ThRu2P2 (I4/mmm, No. 139); r²SCAN; energy of formation: -1.08 eV/atom